Simulation summary

At the r2SCAN+rVV10 level, Ru(0001) on CaF2(111) (fluorite structure) shows an equilibrium interfacial distance d_0 of 2.37 Å.

At the r2SCAN+rVV10 level, YTaO4 (010) with an In (101) overlayer shows an equilibrium interfacial distance d_0 of 2.69 Å.

At the r2SCAN+rVV10 level, TiO2-terminated BaTiO3 (001) with a Co (0001) overlayer shows an equilibrium interfacial distance d_0 of 1.91 Å.

According to r2SCAN+rVV10, Na(110) on CoO-ended PtCoO2(01−11) (delafossite structure) has an equilibrium interfacial distance d_0 of 0.98 Å.

According to r2SCAN+rVV10, AlF3 (10−10) with a V (110) overlayer (remark: the interface didn't stay intact) has an equilibrium interfacial distance d_0 of 1.36 Å.

According to r2SCAN+rVV10, ZrSiO4 (100) with a CuPd (110) overlayer has an equilibrium interfacial distance d_0 of 1.83 Å.

According to r2SCAN+rVV10, BeAl2O4 (101) with an Ir (111) overlayer has an equilibrium interfacial distance d_0 of 1.75 Å.

According to r2SCAN+rVV10, Cd(0001) on Ti-ended PbTiO3(100) (tetragonal perovskite structure) has an equilibrium interfacial distance d_0 of 2.68 Å.

At the r2SCAN+rVV10 level, C54-structured TiSi2 (111) with a NiAl (110) overlayer shows an equilibrium interfacial distance d_0 of 1.55 Å.

At the r2SCAN+rVV10 level, C49-structured TiSi2 (111) with a Ni (111) overlayer shows an equilibrium interfacial distance d_0 of 0.99 Å.

According to r2SCAN+rVV10, Pt3Sn(111) on Pb-ended PbTiO3(100) (tetragonal perovskite structure) has an equilibrium interfacial distance d_0 of 2.75 Å.

At the r2SCAN+rVV10 level, Pt(001) on AlF3(11−20) (rhombohedral trifluoride structure) shows an equilibrium interfacial distance d_0 of 2.70 Å.

According to r2SCAN+rVV10, Al(111) on ScPO4(100) (zircon structure) has an equilibrium interfacial distance d_0 of 2.07 Å.

At the r2SCAN+rVV10 level, Pd-terminated PdCoO2 (0001) with a Sc (0001) overlayer shows an equilibrium interfacial distance d_0 of 1.92 Å.

At the r2SCAN+rVV10 level, W2C (111) with a Ta (110) overlayer shows an equilibrium interfacial distance d_0 of 1.72 Å.

According to r2SCAN+rVV10, Zn(0001) on SiC(110) (zinc blende structure) has an equilibrium interfacial distance d_0 of 2.25 Å.